DFT results

1. 4H-silicon carbide, niobium incorporated on the silicon sublattice (Nb$_{Si}$), 4H, Si(k) site, q = +1: r²SCAN + T-matrix (remark: not checked against measurements; the defect's scattering is probably a little low; a charged defect's resonance can depend on the cell's size) lowest phonon scattering resonance frequency (sharp or broad) from phase-shift analysis 4.7 THz
2. MgO (space group Fm-3m), Bi on Mg's site, charge +3: r²SCAN + T-matrix (remark: not checked against measurements; the defect's scattering is probably a little low; a charged defect's resonance can depend on the cell's size) lowest phonon scattering resonance frequency (sharp or broad) from phase-shift analysis 3.9 THz